Computed values

compound; symmetry; system; theory; remark; result
HfMnAuRh; F4̄3m; -; DFT-HSE06; -; volume 17 Å3/atom
SrCa₂As₂; P3̄m1; (0001) plane strained biaxially by +1.2%; DFT-PBEsol; -; calculated direct band gap 1.589 eV
Mn₃FeAg₂Al₆; I4mm; -; DFT-r2SCAN; doubtful: the cell isn't fully relaxed; volume 14 Å3/atom
Mg₄AlSn; P4/mmm; -; rVV10; -; calculated band-gap energy 0.0 eV